DFT results

1. LiSiB3 (space group R-3m, #166): GGA-PBE calculated density 1.92 g/cm3, cohesion energy 5.12 eV/atom
2. Dion–Jacobson phase CsSr2Nb3O10: r²SCAN calculated density 5.17 g/cm3, signed distance to the hull of all other phases (positive above) -13 meV/atom, cohesion energy 6.32 eV/atom
3. rhodochrosite (MnCO3): r²SCAN magnetization M 0.00 μB/atom
4. YNi2Si3 (yttrium nickel silicide) (space group I4/mmm, #139): r²SCAN calculated density 5.36 g/cm3, signed distance to the hull of all other phases (positive above) 40 meV/atom, cohesion energy 5.28 eV/atom, DOS(EF) 0.47 per eV per atom